Task: estimate the harmonic transition-state theory on optB88-vdW//rev-vdW-DF2 result for the reaction Mo(CH2CHCH2)Cp(CO)2* → MoCp(CO)2* + CH2CHCH2* on Mo(110) precovered with 4.6 H per nm² (1.75 nm² cell) (remark: the same calculation in rev-vdW-DF2 missed its lab check on clean surfaces' barriers; only an estimate, as no saddle converged; may be too fast, as any rise to the separated fragments isn't counted).
Answer: log10 of the reaction probability per collision from the gas (300 °C, if the layer doesn't block it) 0.0